| Crystal | System | Theory | Remark | Result |
|---|---|---|---|---|
| amorphous In-Ga-Zn oxide (In:Ga:Zn = 2:1:1) | O atom (bonded to 2 In, 1 Ga and 1 Zn; 2.33 Å from the defect) at interstitial H (charge -1; as H on metal; nearest metals Zn at 1.5 Å, Ga at 2.1 Å, In at 2.6 Å, In at 3.2 Å and Ga at 3.5 Å) | DFT-r2SCAN | such values missed their lab check; a learned potential made the glass; usually not the lowest form at this charge | ¹⁷O quadrupole coupling C_Q (eQV_zz/h) -2.36 MHz; EFG asymmetry parameter η 0.36 |
| amorphous In-Ga-Zn oxide (In:Ga:Zn = 1:2:1) | O atom (bonded to 1 In and 3 Zn at 1.94 to 2.15 Å), defect-free, quenched sample 3 | HSE06 on r2SCAN geometries | such values missed their lab check; a learned potential made the glass | ¹⁷O quadrupole coupling C_Q (eQV_zz/h) -1.60 MHz |
| In-Ga-Zn oxide (amorphous, 4:2:3 metal atomic ratio) | O atom (bonded to 3 In and 1 Ga; 3.34 Å from the defect) at an O vacancy holding one H (charge +1; as H on metal; the missing O was bonded to 3 In and 1 Zn; nearest metals In at 2.1 Å, In at 2.3 Å, Zn at 2.4 Å, In at 2.7 Å and Zn at 3.1 Å) | DFT-r2SCAN | such values missed their lab check; a learned potential made the glass | ¹⁷O quadrupole coupling C_Q (eQV_zz/h) 3.30 MHz; EFG asymmetry parameter η 0.57 |
| amorphous InGaZnO4 with a low mass density of 5.53 g cm⁻³ | O atom (of a hydroxyl; neighbours Zn at 2.09 Å (which has 4 O), Ga at 2.11 Å (5 O), In at 2.15 Å (5 O); H at 0.993 Å; 0.99 Å from the defect) at interstitial H (charge +1; as a hydroxyl; nearest metals Zn at 2.5 Å, In at 2.6 Å, Zn at 2.6 Å, Ga at 2.7 Å and Zn at 2.9 Å) | LAK on r2SCAN geometries | such values missed their lab check; a learned potential made the glass; the structure isn't a minimum in HSE06; includes a lasting rearrangement of the glass; the sign means little, as η is near 1 | ¹⁷O quadrupole coupling C_Q (eQV_zz/h) 4.55 MHz; EFG asymmetry parameter η 0.92 |
| a-InGaO (In:Ga = 1:1) | O atom (bonded to 2 In and 1 Ga; 2.80 Å from the defect) at an O vacancy (charge +2; the missing O was bonded to 2 In and 1 Ga; nearest metals In at 2.2 Å, In at 2.2 Å, Ga at 2.3 Å, Ga at 3.5 Å and Ga at 3.5 Å) | DFT-r2SCAN | such values missed their lab check; a learned potential made the glass | ¹⁷O quadrupole coupling C_Q (eQV_zz/h) 5.92 MHz; EFG asymmetry parameter η 0.25 |
| glassy Ga2O3 | O atom (bonded to 3 Ga; 3.63 Å from the defect) at an O vacancy holding one H (charge -1; as H on metal; the missing O was bonded to 3 Ga; nearest metals Ga at 1.8 Å, Ga at 1.9 Å, Ga at 2.4 Å, Ga at 3.3 Å and Ga at 3.6 Å) | LAK on r2SCAN geometries | such values missed their lab check; a learned potential made the glass; metals trap two of the electrons, and in HSE06 such forms are almost never as stable as charge +1 | ¹⁷O quadrupole coupling C_Q (eQV_zz/h) 6.73 MHz |
| a-InGaO (In:Ga = 1:2) | O atom (bonded to 3 In and 1 Ga; 3.44 Å from the defect) at an O vacancy (charge +2; the missing O was bonded to 2 In and 1 Ga; nearest metals Ga at 2.1 Å, In at 2.4 Å, In at 2.7 Å, Ga at 3.0 Å and Ga at 3.4 Å) | LAK on r2SCAN geometries | such values missed their lab check; a learned potential made the glass | ¹⁷O quadrupole coupling C_Q (eQV_zz/h) 1.99 MHz |
| In-Ga-Zn oxide (amorphous, 4:1:1 metal atomic ratio) | O atom (bonded to 3 In; 3.80 Å from the defect) at an O vacancy holding two H (charge +2; as one H on metal and a hydroxyl; the missing O was bonded to 4 In; nearest metals In at 2.1 Å, In at 2.2 Å, In at 2.3 Å, In at 2.7 Å and In at 3.6 Å) | DFT-r2SCAN | such values missed their lab check; a learned potential made the glass; includes a lasting rearrangement of the glass | ¹⁷O quadrupole coupling C_Q (eQV_zz/h) 5.62 MHz; EFG asymmetry parameter η 0.26 |